First-principles data

B3LYP-D4/C-PCM gives aqueous Si–C bond cleavage in the low-k SiCOH model cluster Si(OSiH3)(OH)2–CH3 by H2O with the assistance of ethylenediamine (3 further explicit waters, etchant at 1 mol/L, associative path) (remark: this method missed its lab check) a ΔG(lower → upper point) at T = 25 °C using the barrier-determining pair from ωB97M-V of 162.8 kJ mol⁻¹. DFT (r2SCAN) gives an In atom (bonded to 6 O; 3.57 Å from the defect) at interstitial H (charge +1; as a hydroxyl; nearest metals Ga at 2.5 Å, In at 2.6 Å, Ga at 2.7 Å, In at 2.9 Å and Ga at 2.9 Å) in amorphous In-Ga-Zn oxide (In:Ga:Zn = 2:3:1) (remark: not checked against measurements; a learned potential made the glass; without the cell's charged background, about 0.2 eV higher per unit of positive charge; with the core hole its sign may differ) an In 1s XPS binding energy shift (initial-state approximation) referenced to the mean of all In sites in the defect-free film of -0.17 eV and an initial-state ΔBE(In 1s) vs. the same atom without the defect of 0.12 eV. transition-state theory with Eckart tunneling on PW6B95-D3(BJ)//ωB97X-D3(BJ) gives the reaction of W(OH)3Cl3 with H2O to form W(OH)4Cl2 and HCl in the gas phase (remark: the same calculation in ωB97M-V missed its lab check on rates; a lower saddle may exist) a log₁₀ of the rate coefficient in cm³ molecule⁻¹ s⁻¹ at 100 °C in the high-pressure limit of -22.6, a log₁₀ of the rate coefficient in cm³ molecule⁻¹ s⁻¹ at 200 °C in the high-pressure limit of -20.9, a log₁₀ of the rate coefficient in cm³ molecule⁻¹ s⁻¹ at 300 °C in the high-pressure limit of -19.7 and a log₁₀ of the rate coefficient in cm³ molecule⁻¹ s⁻¹ at 400 °C in the high-pressure limit of -18.9. detailed balance with unit sticking on r²SCAN+rVV10//rev-vdW-DF2 gives Al(CH3CH(CH2)CH3)2(Me-amd)/CoAl(110) (Al/Co-terminated) (Me-amd: N,N'-dimethylacetamidinate) (remark: the same calculation in rev-vdW-DF2 missed its lab check on binding energies; the program warned about an electronic state; the slab's lower magnetic state isn't used) a log₁₀ of the desorption rate coefficient in s⁻¹ at 300 °C of 0.2. DFT (r2SCAN) predicts that the F-43m phase of GaP with Mg-for-Ga substitution at 6.25% of the Ga positions (doping level 1.5×10²¹ cm⁻³) (periodic array of neutral dopants, at the undoped r2SCAN lattice, no spin-orbit coupling) (remark: the same calculation in HSE06 missed its lab check) has a hole optical mass from rigid-band filling of the pure host to the same carrier concentration of 0.483 m_e and an unscreened plasma energy of the undoped host in the rigid-band approximation at the same hole concentration of 2.10 eV. transition-state theory on RPBE//r²SCAN+rVV10 gives the reaction O-SiH3* + H2O2 → O-SiH2(OH)* + H2O (oxidant's insertion; following O-H* + SiH3(NiPr2) → O-SiH3* + HNiPr2; the grafted Si is bonded to one O of the surface) on hydroxylated α-cristobalite SiO2(101) with 4.9 single silanols per nm² (1.63 nm² cell) (remark: not checked against measurements) a log10[k(300 °C)/s⁻¹], starting from the adsorbed state of 5.8 and a log10[k(400 °C)/s⁻¹], starting from the adsorbed state of 6.6. rev-vdW-DF2 predicts that the reaction hfac* → CHC(CF3)O* + CF3CO* on Rh(100) (hfac: hexafluoroacetylacetonate) has a r‡(C–C), breaking bond of 1.90 Å, an absolute value of the transition-state imaginary frequency, frozen slab of 299 cm-1, a Q_ads^TS (Bader, net) of -1.06 e and a ΔZPE‡ (forward) of -0.06 eV. DFT (r2SCAN) gives an O atom (neighbours In at 2.06 Å (which has 4 O), In at 2.21 Å (5 O), In at 2.21 Å (6 O), In at 2.37 Å (6 O); 2.76 Å from the defect) at an O vacancy (charge +2; the missing O was bonded to 4 In; nearest metals In at 2.2 Å, In at 2.4 Å, In at 2.5 Å, In at 2.5 Å and In at 3.0 Å) in amorphous In-Ga-Zn oxide (In:Ga:Zn = 3:2:1) (remark: such values missed their lab check; a learned potential made the glass) a ¹⁷O quadrupolar coupling constant C_Q of -2.95 MHz and a ηQ of 0.53.